{"compound": "Fe5NiAs6", "space_group": "Cm", "method": "r2SCAN meta-GGA", "density [g/cm³]": 7.52, "cohesive energy [eV/atom]": 3.87, "states at Fermi level [per eV per atom]": 0.366}
{"compound": "MoCo3", "space_group": "R-3m", "method": "r2SCAN meta-GGA", "net magnetic moment [μB per atom]": 0.00}
{"compound": "AgF3", "space_group": "R-3c", "method": "r2SCAN meta-GGA", "density [g/cm³]": 4.49}
{"compound": "MnPdF4", "space_group": "Cmmm", "method": "r2SCAN+U", "magnetisation [T]": 0.43, "lead of parallel spins over the best other order [meV per magnetic atom]": 34}